Computed values

A substrate-free layer, 1.17 nm thick, parallel to the (110) plane of Ta (Im3̄m) (slab of 5 atomic layers, ordered O adlayer (6.5 atoms/nm²) on the top surface, 300 K, transport along [11̄1̄]) was studied in PBEsol + non-self-consistent spin-orbit coupling on rescaled r2SCAN geometries (remark: not checked against measurements), where its ballistic conductance per unit width at E − E_F = -0.2 eV equals 15.4 G₀/nm, its ballistic conductance per unit width at E − E_F = -0.1 eV equals 15.5 G₀/nm, its ballistic conductance per unit width at E − E_F = +0.1 eV equals 15.0 G₀/nm and its ballistic conductance per unit width at E − E_F = +0.2 eV equals 14.2 G₀/nm.
A substrate-free layer, 0.67 nm thick, parallel to the (111) plane of Ir (Fm3̄m) (slab of 3 atomic layers, ordered N adlayer (7.8 atoms/nm²) on the top surface, 300 K, transport along [12̄1]) was studied in PBEsol + non-self-consistent spin-orbit coupling on rescaled r2SCAN geometries (remark: not checked against measurements), where its Sharvin conductance per unit width equals 10.9 G₀/nm, its ballistic electrical conductance divided by cross-section area equals 1.27 ×10¹⁵ S/m², its ballistic conductance per unit area relative to bulk equals 0.662, its conductivity relative to bulk at the same constant relaxation time equals 0.397 and its ballistic conductance normalized to the clean-film value in the same crystallographic direction equals 0.643.